First-principles data

crystal; system; theory; remark; dE_f/dε for biaxial strain in the (001) plane, tension positive, q = 0 [meV/%]; dE_f/dε (uniaxial stress ∥ [100], tensile ε > 0, q = 0) [meV/%]
theta-alumina; Mg–Mg complex (Mg_Al–Mg_Al), energetically preferred configuration in each charge state; HSEsol; "the supercell may bias an open shell's anisotropy; not checked against measurements"; -245; -50